Calculated properties

With DFT-HSE06, we obtain for Ti2ScKO6 [Imm2] a calculated density of 4.157 g cm⁻³, an average nearest-neighbor distance of 1.985 Å, an a-axis length of 5.502 Å, a b lattice parameter of 7.499 Å, a c-axis lattice parameter of 5.340 Å and a mean Ti-site bond distance (CN = 6) of 1.971 Å.
With DFT-r2SCAN, we obtain for HgCd3Sb4P4 [R3m] a calculated density of 6.707 g cm⁻³, an average nearest-neighbor distance of 2.724 Å, an a-axis length of 7.569 Å, a c-axis lattice parameter of 17.20 Å and an average distance d_avg from P to the 6 nearest atoms of 2.755 Å.